formula	symmetry	system	functional	remark	binding energy per atom relative to free atoms [eV/atom]	lab value
C15 HfCo<sub>2</sub>	-	-	DFT-r2SCAN	-	5.55	-
D023 ZrAl3	I4/mmm	-	r2SCAN+rVV10	-	4.83	-
alpha-Mg<sub>3</sub>Sb<sub>2</sub>	-	-	DFT-r2SCAN	-	2.53	-
WAl<sub>4</sub>	Cm, no. 8	-	DFT-r2SCAN	-	4.63	-
Tl6SeI4	P4/mnc	-	r2SCAN+rVV10	-	2.71	-
CeCoIn<sub>5</sub>	P4/mmm, no. 123	-	r2SCAN+rVV10	-	3.55	-
Pd<sub>2</sub>Al	Pnma, no. 62	-	DFT-r2SCAN	-	4.76	-
orthorhombic LiCuVO<sub>4</sub>	-	-	r2SCAN+rVV10	-	5.22	-
rock-salt UO	-	-	DFT-r2SCAN	-	6.76	-
GaBr<sub>3</sub>	P2<sub>1</sub>/c, no. 14	on the r2SCAN+rVV10 structure	diffusion Monte Carlo	-	2.84	GaBr3 (phase not stated): cohesive energy = 2.64 eV per atom (heats of formation)
Cs<sub>2</sub>CrO<sub>4</sub>	Pnma, no. 62	-	DFT-r2SCAN	-	4.47	-
SrCd<sub>2</sub>Sb<sub>2</sub>	P-3m1, no. 164	-	r2SCAN+rVV10	-	2.68	-
cubic perovskite KCoF<sub>3</sub>	-	-	r2SCAN+rVV10	-	4.37	-
alpha-SbO<sub>2</sub>	-	-	DFT-r2SCAN	-	4.20	SbO2 (phase not stated): cohesive energy = 4.1853 eV per atom (0 K)
Nb<sub>4</sub>AlC<sub>3</sub> MAX phase	-	-	DFT-r2SCAN	-	7.17	-
V2C	Pbcn	-	r2SCAN+rVV10	-	6.44	-
Cs<sub>2</sub>ZnGe<sub>3</sub>S<sub>8</sub>	P2<sub>1</sub>/c, no. 14	-	DFT-r2SCAN	it relaxed far from the starting structure	3.56	-
Na2Ga2GeS6	Fdd2	-	DFT-r2SCAN	-	3.63	-
Magnéli phase V5O9	P-1	-	r2SCAN+rVV10	-	6.31	-
rock-salt RbI	-	on the r2SCAN+rVV10 structure	diffusion Monte Carlo	-	2.85	cohesive energy = 124.6 kcal/mol
wurtz-stannite Cu<sub>2</sub>CdSiS<sub>4</sub>	-	-	DFT-r2SCAN	-	3.81	-
Cs<sub>2</sub>PdSe<sub>8</sub>	I4<sub>1</sub>/acd, no. 142	-	DFT-r2SCAN	-	2.93	-
CdCl<sub>2</sub>	R-3m, no. 166	on the r2SCAN+rVV10 structure	AFQMC	-	2.61	cohesive energy = 178.2 kcal/mol, or 2.576 eV per atom (CdCl2 type)
α-VIr	Cmmm, no. 65	-	DFT-r2SCAN	-	6.50	-
D024 ZrPd3	P63/mmc	-	DFT-r2SCAN	-	5.34	-
L21 Ni<sub>2</sub>TiGa	-	-	DFT-r2SCAN	-	4.76	-
cubic CoSe<sub>2</sub>	-	-	DFT-r2SCAN	-	3.58	-
Cr<sub>2</sub>SiO<sub>4</sub>	Fddd, no. 70	-	DFT-r2SCAN	-	5.61	-
Bi3FeMo2O12	C2/c	-	r2SCAN+rVV10	-	5.09	-
CoP<sub>2</sub>	P2<sub>1</sub>/c, no. 14	-	DFT-r2SCAN	-	4.34	-
wolframite-type MgWO<sub>4</sub>	P2/c, no. 13	-	DFT-r2SCAN	-	6.15	-
wurtzite MgTe	-	on the r2SCAN+rVV10 structure	AFQMC	-	3.06	MgTe (phase not stated): cohesive energy = 2.86 eV per atom (heats of formation)